LiCuBeSnS4 (space group I-4), Ni on Cu's site | the study of a defect (r²SCAN, against HSE06's band edges) | formation energy of the defect with the Fermi level at mid-gap, under growth conditions that favour it 0.63 eV
CdZnTe2 (space group I-42d), interstitial H | the study of a defect (r²SCAN, against HSE06's band edges) | formation energy of the defect with the Fermi level at mid-gap, under growth conditions that favour it 2.00 eV
In$_{3}$RhO$_{6}$ (space group Ia$\bar{3}$), cadmium-on-indium substitution ($\mathrm{Cd_{In}}$) | the study of a defect (r²SCAN, against HSE06's band edges, with one trapped carrier's self-interaction removed) | formation energy of the defect with the Fermi level at mid-gap, under growth conditions that favour it 1.07 eV
ZnI$_{2}$ (space group Ibam), lithium-on-zinc substitution ($\mathrm{Li_{Zn}}$) | the study of a defect (r²SCAN+rVV10, against HSE06's band edges, with one trapped carrier's self-interaction removed) | formation energy of the defect with the Fermi level at mid-gap, under growth conditions that favour it 0.77 eV